ordered In0.5Ga0.5P0.75As0.25 (R3m), +1.5% uniaxial strain along [0001] by DFT (r2SCAN) => m_h* (harmonic average over directions) 0.170 mₑ, E_strain 2.182 meV per atom, σ (uniaxial, tension positive) 2.046 GPa
Cd5S2Se2Te (I-4m2), -4.5% uniaxial strain along [001], other dimensions held by DFT (PBEsol) => m_h* (harmonic average over directions) 0.196 mₑ, E_strain 11.24 meV per atom, σ (uniaxial, tension positive) -2.921 GPa